Calculated properties

Formula; Space group; Method; Remark; Result; experiment
ordered Zr0.5Ti0.5O2; I41/a, No. 88; PBEsol; -; "theoretical density 5.293 g cm⁻³; average distance from each atom to its closest neighbor 1.894 Å; cell length a 4.947 Å; cell length c 10.41 Å; average bond length from Zr to its 4 closest atoms 2.139 Å; average bond length from Ti to its 4 closest atoms 1.845 Å"; Zr0.5Ti0.5O2 (orthorhombic, Pbcn): density = 5.15 g/cm³ (theoretical density from unit cell)
ordered Hf0.5Zr0.5GeO4; I-4, No. 82; PBEsol; doubtful: the pseudopotential, basis or grid may have caused an error; "theoretical density 7.293 g cm⁻³; cell length a 4.855 Å; cell length c 10.49 Å; average bond length from Hf to its 8 closest atoms 2.179 Å"; -
pyrite-type PtBi2; Pa-3; PBEsol; -; "theoretical density 13.37 g cm⁻³; average distance from each atom to its closest neighbor 2.780 Å; cell length a 6.728 Å; average bond length from Bi to its 4 closest atoms 2.843 Å"; density = 13.526 g/cm³ (pyrite, 298 K), a = 6.69 Å (α cP12)
Mg6SeTe5; Cm, No. 8; PBEsol; -; "theoretical density 3.721 g cm⁻³; average distance from each atom to its closest neighbor 2.717 Å; cell length a 23.40 Å; b 4.508 Å; cell length c 7.301 Å; β angle of the conventional unit cell 90.04 degrees"; -
PbSiCSn; Cm, No. 8; r2SCAN; -; "theoretical density 6.802 g cm⁻³; average distance from each atom to its closest neighbor 2.263 Å; cell length a 17.27 Å; b 3.371 Å; cell length c 9.526 Å; β angle of the conventional unit cell 104.8 degrees"; -
Ga2AlAs3; Cm; PBEsol; -; "theoretical density 4.753 g cm⁻³; average distance from each atom to its closest neighbor 2.453 Å; cell length a 17.44 Å; b 4.014 Å; cell length c 8.026 Å; β angle of the conventional unit cell 103.3 degrees"; -
ordered Al0.5In0.5Sb0.875As0.125; Fmm2, No. 42; PBEsol; -; "theoretical density 5.011 g cm⁻³; average distance from each atom to its closest neighbor 2.659 Å; cell length a 8.874 Å; b 17.78 Å; cell length c 12.55 Å; average bond length from In to its 4 closest atoms 2.782 Å"; -
InGaAl4N6; Cm; PBE; -; "theoretical density 4.476 g cm⁻³; average distance from each atom to its closest neighbor 1.923 Å; cell length a 11.84 Å; b 3.206 Å; cell length c 7.613 Å; β angle of the conventional unit cell 104.8 degrees"; -